Relaxed structures from a DFT study of one H2 molecule on free-standing pristine monolayer 1H-WS2

They can include metastable forms, forms that only their symmetry keeps from distorting, and reference structures, such as a clean host or a free molecule. Many lattices were held, and may come from another functional. Learned potentials proposed many of the starting structures, and made any amorphous part.

A sheet (2 H, 54 S and 27 W atoms), relaxed in r2SCAN+rVV10:
83
Lattice="14.2861 8.2481 0 -14.2861 8.2481 0 0 0 17" pbc="T T F"
S -1.586 0.916 5.408
S 1.587 0.916 5.408
S -6.35 3.666 5.407
S -3.175 3.666 5.407
S 0 3.664 5.407
S 3.175 3.666 5.407
S 6.349 3.666 5.406
S -11.112 6.415 5.407
S -7.937 6.415 5.407
S -4.762 6.415 5.406
S -1.587 6.416 5.406
S 1.587 6.415 5.406
S 4.762 6.415 5.406
S 7.937 6.415 5.407
S 11.112 6.416 5.407
S -9.525 9.165 5.407
S -6.35 9.164 5.406
S -3.175 9.165 5.406
S 0 9.165 5.407
S 3.175 9.165 5.406
S 6.349 9.165 5.407
S 9.524 9.165 5.407
S -4.762 11.914 5.407
S -1.587 11.915 5.407
S 1.587 11.914 5.408
S 4.762 11.914 5.407
S 0 14.664 5.408
W -3.175 1.833 6.967
W 0 1.833 6.969
W 3.175 1.833 6.967
W -7.937 4.582 6.967
W -4.762 4.582 6.967
W -1.587 4.582 6.966
W 1.587 4.582 6.966
W 4.762 4.582 6.967
W 7.937 4.582 6.967
W -12.699 7.332 6.968
W -9.524 7.332 6.967
W -6.349 7.332 6.966
W -3.175 7.332 6.966
W 0 7.332 6.967
W 3.175 7.332 6.966
W 6.349 7.332 6.967
W 9.524 7.332 6.967
W 12.699 7.332 6.968
W -7.937 10.081 6.967
W -4.762 10.081 6.966
W -1.587 10.081 6.967
W 1.587 10.081 6.967
W 4.762 10.081 6.967
W 7.937 10.081 6.967
W -3.175 12.831 6.967
W 0 12.831 6.968
W 3.175 12.831 6.967
S -1.588 0.916 8.528
S 1.588 0.917 8.528
S -6.349 3.666 8.527
S -3.174 3.667 8.527
S 0 3.668 8.527
S 3.174 3.667 8.527
S 6.349 3.666 8.527
S -11.111 6.415 8.528
S -7.936 6.416 8.527
S -4.762 6.415 8.527
S -1.588 6.415 8.526
S 1.588 6.415 8.526
S 4.762 6.415 8.527
S 7.936 6.415 8.527
S 11.111 6.415 8.528
S -9.524 9.165 8.527
S -6.349 9.165 8.527
S -3.175 9.164 8.527
S 0 9.164 8.527
S 3.175 9.164 8.527
S 6.349 9.164 8.527
S 9.524 9.164 8.527
S -4.762 11.913 8.527
S -1.588 11.914 8.527
S 1.588 11.914 8.528
S 4.762 11.913 8.527
S 0 14.664 8.529
H 0.366 1.684 11.578
H -0.342 1.907 11.594

A sheet (2 H, 54 S and 27 W atoms), relaxed in r2SCAN+rVV10:
83
Lattice="14.2861 8.2481 0 -14.2861 8.2481 0 0 0 17" pbc="T T F"
S -3.175 3.662 5.39
S -0.001 3.662 5.391
S 3.173 3.662 5.39
S -7.938 6.412 5.39
S -4.762 6.412 5.39
S -1.588 6.412 5.391
S 1.586 6.412 5.392
S 4.761 6.412 5.391
S 7.936 6.412 5.39
S -12.701 9.161 5.39
S -9.525 9.161 5.39
S -6.35 9.162 5.39
S -3.175 9.161 5.391
S -0.001 9.161 5.391
S 3.173 9.161 5.391
S 6.348 9.161 5.39
S 9.524 9.161 5.39
S 12.7 9.16 5.39
S -7.938 11.911 5.39
S -4.763 11.91 5.391
S -1.588 11.911 5.391
S 1.587 11.911 5.391
S 4.761 11.91 5.391
S 7.936 11.911 5.389
S -3.175 14.66 5.391
S -0.001 14.66 5.391
S 3.174 14.66 5.391
W -4.763 4.579 6.949
W -6.35 7.328 6.95
W -11.113 10.077 6.95
W -7.938 10.078 6.95
W 7.936 10.078 6.95
W 11.111 10.077 6.949
W -0.001 1.829 6.952
W -1.588 4.579 6.95
W 1.586 4.579 6.951
W 4.761 4.579 6.95
W -9.525 7.329 6.95
W -3.175 7.328 6.95
W -0.001 7.328 6.952
W 3.174 7.328 6.951
W 6.349 7.328 6.95
W 9.523 7.329 6.95
W -4.763 10.078 6.951
W -1.588 10.078 6.951
W 1.586 10.078 6.951
W 4.761 10.078 6.951
W -6.35 12.827 6.95
W -3.175 12.827 6.951
W -0.001 12.828 6.951
W 3.174 12.827 6.951
W 6.349 12.827 6.95
W -1.588 15.576 6.951
W 1.586 15.576 6.951
S -3.176 3.662 8.51
S -0.001 3.663 8.511
S 3.174 3.662 8.511
S -7.937 6.412 8.51
S -4.763 6.412 8.51
S -1.589 6.412 8.511
S 1.587 6.412 8.512
S 4.762 6.411 8.51
S 7.936 6.412 8.511
S -12.699 9.16 8.51
S -9.525 9.161 8.51
S -6.351 9.161 8.51
S -3.176 9.161 8.511
S -0.001 9.161 8.512
S 3.174 9.161 8.511
S 6.349 9.161 8.51
S 9.523 9.162 8.51
S 12.697 9.161 8.51
S -7.938 11.911 8.51
S -4.763 11.91 8.511
S -1.588 11.911 8.511
S 1.587 11.911 8.511
S 4.762 11.91 8.511
S 7.936 11.911 8.51
S -3.176 14.66 8.511
S -0.001 14.661 8.512
S 3.174 14.661 8.511
H -0.333 1.785 11.528
H 0.403 1.724 11.611

A sheet (2 H, 54 S and 27 W atoms), relaxed in r2SCAN+rVV10:
83
Lattice="14.2861 8.2481 0 -14.2861 8.2481 0 0 0 17" pbc="T T F"
S -1.58 11.877 6.342
S -3.2 14.635 6.315
S 0.071 14.589 6.303
S 1.566 0.932 6.437
S -1.593 0.961 6.425
S -3.162 3.642 6.435
S 0 3.648 6.438
S 3.176 3.647 6.407
S -7.933 6.402 6.386
S -4.76 6.402 6.383
S -1.58 6.394 6.392
S 1.601 6.397 6.392
S 4.779 6.399 6.389
S 7.953 6.411 6.383
S -3.175 9.142 6.365
S 0.016 9.137 6.367
S 3.2 9.141 6.376
S -9.534 9.155 6.396
S -6.353 9.152 6.376
S 6.378 9.15 6.395
S 9.563 9.175 6.428
S -7.936 11.901 6.384
S -4.767 11.893 6.356
S 1.617 11.875 6.356
S 4.783 11.895 6.378
S 7.95 11.896 6.395
S 3.194 14.649 6.373
W -1.537 15.489 7.79
W -9.521 7.317 7.949
W -6.346 7.325 7.942
W -3.171 7.325 7.941
W 0.009 7.323 7.945
W 3.193 7.32 7.946
W 6.368 7.316 7.95
W 9.55 7.32 7.942
W -7.932 10.068 7.944
W -4.757 10.071 7.927
W -1.58 10.06 7.915
W 1.605 10.058 7.927
W 4.777 10.065 7.942
W -6.335 12.816 7.933
W -3.167 12.812 7.897
W 0.016 12.785 7.901
W 3.189 12.81 7.93
W 6.357 12.816 7.947
W 1.593 15.506 7.931
W -3.154 1.838 8.042
W -4.767 4.585 7.958
W -1.582 4.593 7.983
W 1.602 4.584 7.969
W 4.772 4.57 7.954
W -11.098 10.072 7.976
W 7.952 10.071 7.967
W -0.042 1.872 8.069
H -0.114 0.08 8.238
S -3.098 14.669 9.44
S -3.199 3.715 9.54
S 3.194 3.661 9.527
S -7.93 6.404 9.505
S -4.763 6.426 9.508
S -1.584 6.438 9.519
S 1.603 6.428 9.514
S 4.779 6.405 9.511
S 7.965 6.394 9.499
S -9.506 9.146 9.516
S 6.356 9.148 9.512
S 9.516 9.132 9.54
S -6.337 9.16 9.498
S -3.167 9.164 9.488
S 0.007 9.162 9.489
S 3.187 9.155 9.5
S -7.916 11.902 9.503
S -4.737 11.91 9.483
S -1.584 11.894 9.461
S 1.594 11.89 9.482
S 4.766 11.898 9.501
S 7.935 11.909 9.52
S -0.026 14.602 9.483
S 3.176 14.632 9.502
S 0.025 3.731 9.564
S -12.655 9.142 9.56
S -1.607 1.145 9.85
H -1.69 2.247 10.697

A sheet (2 H, 54 S and 27 W atoms), relaxed in r2SCAN+rVV10:
83
Lattice="14.2861 8.2481 0 -14.2861 8.2481 0 0 0 17" pbc="T T F"
H -13.713 8.313 5.324
H 0.223 15.906 5.341
S -1.587 0.916 8.556
S 1.588 0.917 8.553
S -6.35 3.666 8.555
S -3.175 3.665 8.556
S 0 3.665 8.555
S 3.175 3.665 8.555
S 6.35 3.666 8.554
S -11.112 6.415 8.553
S -7.937 6.415 8.554
S -4.762 6.415 8.555
S -1.588 6.415 8.555
S 1.587 6.414 8.555
S 4.762 6.415 8.554
S 7.937 6.416 8.555
S 11.112 6.416 8.555
S -9.525 9.165 8.554
S -6.349 9.165 8.555
S -3.175 9.165 8.555
S 0 9.164 8.554
S 3.175 9.164 8.554
S 6.349 9.165 8.555
S 9.524 9.165 8.556
S -4.761 11.914 8.555
S -1.587 11.914 8.555
S 1.586 11.914 8.554
S 4.762 11.914 8.554
S 0 14.663 8.553
W -3.174 1.833 10.116
W 0 1.833 10.115
W 3.175 1.833 10.115
W -7.937 4.582 10.115
W -4.763 4.582 10.115
W -1.588 4.582 10.116
W 1.587 4.581 10.115
W 4.762 4.582 10.115
W 7.937 4.583 10.115
W -12.699 7.332 10.114
W -9.525 7.332 10.114
W -6.35 7.332 10.115
W -3.175 7.331 10.115
W 0 7.331 10.115
W 3.175 7.331 10.115
W 6.35 7.332 10.115
W 9.524 7.332 10.116
W 12.699 7.331 10.116
W -7.937 10.082 10.114
W -4.762 10.081 10.115
W -1.587 10.081 10.115
W 1.587 10.08 10.114
W 4.762 10.081 10.115
W 7.937 10.082 10.115
W -3.174 12.83 10.116
W 0 12.831 10.115
W 3.174 12.831 10.114
S -1.586 0.916 11.676
S 1.587 0.915 11.675
S -6.35 3.666 11.676
S -3.175 3.666 11.676
S 0 3.665 11.676
S 3.175 3.666 11.675
S 6.35 3.666 11.675
S -11.112 6.416 11.674
S -7.937 6.415 11.675
S -4.762 6.415 11.675
S -1.588 6.415 11.675
S 1.587 6.415 11.675
S 4.762 6.415 11.674
S 7.937 6.416 11.675
S 11.112 6.415 11.676
S -9.524 9.165 11.675
S -6.349 9.165 11.675
S -3.175 9.164 11.675
S 0 9.164 11.675
S 3.175 9.164 11.674
S 6.349 9.165 11.675
S 9.524 9.165 11.676
S -4.762 11.914 11.676
S -1.587 11.913 11.676
S 1.588 11.913 11.675
S 4.762 11.914 11.675
S 0.001 14.664 11.675
